Simulation summary

compound & symmetry & case & method & remark & result \\
\hline
clean TiN(100) surface & - & reaction SiMe3(NMe2) → SiMe3* + NMe2* (SiMe3(NMe2) = (dimethylamino)trimethylsilane), A = 1.16 nm² per cell & RPBE//r²SCAN+rVV10 & r2SCAN+rVV10 missed its lab check on barriers & energy barrier with respect to the adsorbed state 1.53 eV; transition-state level, with the zero of energy at the separated reactants 2.20 eV \\
ordered Sc$_{0.125}$Al$_{0.875}$N & Cm, #8 & substitutional indium on the scandium site (In$_\text{Sc}$), ordered phase of the alloy & r2SCAN & this charge state isn't settled & nearest-neighbour distance d$_{NN}$ of In (neighbour: N), charge +1 2.06 Å; off-centre displacement of the In atom at charge +1 0.04 Å \\